Within r2SCAN+rVV10, C$_{14}$H$_{15}$Br$_2$NO [P-1] is found to have a volume of 9.7 Å³/atom. Mg$_2$In$_3$Bi [P-1] was studied in r²SCAN, where its mean Bader charge (Mg) equals 1.46 e, its mean Bader charge (In) equals -0.36 e and its mean Bader charge (Bi) equals -1.85 e. Ca2PtCu3Sn4 [P-4m2] was studied in r²SCAN, where its wavelength (dip in reflectance) equals 520 nm and its reflectance (dip in reflectance) equals 42 %. Within r2SCAN+U, Sr3ScV2O9 [P-3m1] is found to have a mean Bader charge (Sr) of 1.63 e, a mean Bader charge (Sc) of 2.06 e, a mean Bader charge (V) of 2.31 e and a mean Bader charge (O) of -1.29 e. Within r²SCAN, NiIr2 [C2/m] is found to have an elastic constant (C46) of 30.3 GPa. LaYMgZn [P4mm] was studied in r²SCAN, where its formation energy equals -0.23 eV/atom. DyVB$_4$ [Pbam] was studied in r²SCAN, where its elastic constant (C11) equals 509 GPa, its elastic constant (C12) equals 73.4 GPa, its elastic constant (C13) equals 104 GPa, its elastic constant (C22) equals 510 GPa, its elastic constant (C23) equals 113 GPa and its elastic constant (C33) equals 371 GPa. CdHfGeO5 [C2/c] was studied in r²SCAN, where its field gradient Vzz (Cd) equals 16.6 ×10²¹ V/m², its field gradient's asymmetry (Cd) equals 0.79, its field gradient Vzz (Hf) equals -21.7 ×10²¹ V/m², its field gradient's asymmetry (Hf) equals 0.64, its quadrupole coupling size (Hf) equals 1765 MHz and its highest NQR line (Hf) equals 362 MHz. Y$_3$PdCu$_2$ [P4/mmm] was studied in r²SCAN, where its bulk modulus equals 81 GPa. SrMgSnSe$_4$ [Fdd2] was studied in r2SCAN+rVV10 shifted to the HSE06 gap, where its onset of direct absorption at 1 per μm equals 2.89 eV, its theoretical onset above band gap equals 0.04 eV, its onset of direct absorption at 10 per μm equals 3.17 eV, its direct absorption at 589 nm equals 0.00 per μm and its efficiency of an ideal solar cell 0.5 μm thick by direct absorption equals 5.9 %. Within r2SCAN+U, Sr$_2$InWO$_6$ [P2$_1$/c] is found to have an electrons per atom (filled shells, In 5s) of 0.5, a band centre from the valence band top (filled shells, In 5s) of -7.73 eV, an electrons per atom (filled shells, In 5p) of 0.7, a band centre from the valence band top (filled shells, In 5p) of -5.71 eV, an electrons per atom (filled shells, W 5d) of 3.3 and a band centre from the valence band top (filled shells, W 5d) of -5.42 eV. Within r²SCAN, Li$_2$UTi$_2$S$_6$ [C2/m] is found to have a site moments (U) of 1.89 μB and a site moments (Ti) of 0.79 μB.